Simulation summary

β-Si₃N₄ in P6₃/m, No. 176, point defect Si_N, on the N site with 3 Si neighbours at a mean 1.74 Å, net spin 1 μB at charge 0 and 0 μB at charge -1, in a metastable form at charge 0 by DD-r2SCAN (remark: one charge is never the lowest (negative U); such values missed their lab check) -> vertical PL energy, conduction band electron captured by the defect at q = 0 2.60 eV, vertical photoionisation energy for electron release from charge state -1 4.81 eV, E_em^vert (h⁺ capture, initial q = -1) 2.14 eV, vertical photoionisation energy for hole release from charge state 0 4.35 eV
monoclinic HfO2 in P21/c, Ir on Hf's site, net spin 0 μB at charge -5 and 1 μB at charge -6, in a metastable form at charge -5 by HSE (remark: the same atoms are lower as another defect; an unsure charge correction; the host also self-traps holes; such energies were too low in their lab check) -> E_em^vert (h⁺ capture, initial q = -6) 4.23 eV
α-quartz SiO2 in P3221, vacancy of Si, net spin 1 μB at charge -1 and 0 μB at charge -2, in a metastable form at charge -2 by DD-r2SCAN (remark: one charge is never the lowest (negative U); such values missed their lab check) -> vertical PL energy, conduction band electron captured by the defect at q = -1 2.83 eV, vertical photoionisation energy for electron release from charge state -2 5.78 eV, E_em^vert (h⁺ capture, initial q = -2) 4.80 eV, vertical photoionisation energy for hole release from charge state -1 7.75 eV
4H-SiC in P6₃mc, No. 186, point defect Oᵢ, net spin 1 μB at charge -1 and 0 μB at charge -2, in a metastable form at charge -1 by r²SCAN (remark: one charge is never the lowest (negative U); such energies were too low in their lab check) -> vertical PL energy, conduction band electron captured by the defect at q = -1 1.31 eV, vertical photoionisation energy for hole release from charge state -1 1.30 eV
diamond cubic Si in Fd-3m, interstitial Mn, net spin 5 μB at charge +2 and 4 μB at charge +1 by DD-r2SCAN (remark: such values missed their lab check) -> vertical PL energy, conduction band electron captured by the defect at q = +2 0.77 eV, vertical photoionisation energy for electron release from charge state +1 0.92 eV, E_em^vert (h⁺ capture, initial q = +1) 0.23 eV, vertical photoionisation energy for hole release from charge state +2 0.38 eV